DFT results

Q: What does PBEsol give for HfTiMo2Si4 (Pm, monoclinic) (remark: doubtful)?
A: The density of states within about 0.2 eV of the Fermi level is 0.340 states/eV per atom.

Q: What does PBEsol give for Mn2TeSe (R-3m, rhombohedral) (remark: doubtful)?
A: The formation energy is -0.13 eV/atom.

Q: What does PET-OMAD-S (machine-learned potential) give for AgCuSn (I4/mmm, tetragonal) (-2.4% uniaxial strain parallel to [110])?
A: The volume is 17.6 Å³/atom.

Q: What does GW (G₀W₀@PBE) give for Al3AsSb2 (P3m1, trigonal)?
A: The calculated band gap is 1.13 eV.

Task: estimate the PBEsol result for Ge2SiN4 (Cc, monoclinic) ((100) biaxial strain, ε∥ = +3%, ε⊥ = 0).
Answer: mean distance to the nearest neighbour 1.811 Å, shortest distance from Ge to its first shell of neighbours 1.849 Å and longest distance from Ge to its first shell of neighbours 1.902 Å

Task: estimate the PBEsol result for MgCdZnO3 (P3m1, trigonal).
Answer: formation energy -1.70 eV/atom

Q: What does PET-MAD-S 1.6 (machine-learned potential) give for LiAgCl2 (R-3m, rhombohedral) (-2% uniaxial strain parallel to [0001])?
A: The volume is 19.2 Å³/atom.

Q: What does PBE+D3(BJ) give for BaHg2SnO5 (P3m1) (remark: doubtful)?
A: The density of states within about 0.2 eV of the Fermi level is 0.182 states/eV per atom.

Q: What does HSE06@PBE give for Rb2TeCl3I3 (R3m, rhombohedral)?
A: The calculated band gap is 2.45 eV.

Task: estimate the PBE result for WMoO6 (P4/mmm, tetragonal) (at 10 GPa) (remark: doubtful).
Answer: density of states within about 0.2 eV of the Fermi level 0.056 states/eV per atom

Q: What does PBEsol give for Y3ScCu4 (Im-3m, cubic) (+1% equibiaxial strain in (111))?
A: The volume is 19.5 Å³/atom.

Task: estimate the vdW-DF-C09 result for TaWMo2N4 (P3m1, trigonal) (+0.5% uniaxial strain parallel to [0001]).
Answer: density of states within about 0.4 eV of the Fermi level 0.412 states/eV per atom

Task: estimate the PBEsol result for Zr4CoHg (I422, tetragonal).
Answer: volume 19.6 Å³/atom

Q: What does PBE give for Cu3NbS2Te2 (Cmm2, orthorhombic)?
A: The formation energy is -0.27 eV/atom.

Q: What does HSE06@PBE give for Mg3Be3Zn2S8 (C2/m, monoclinic) (at 8 GPa)?
A: The calculated smallest direct gap is 2.397 eV.

Task: estimate the r2SCAN result for a sheet of Cd2FeO6 (remark: doubtful).
Answer: work function 7.86 eV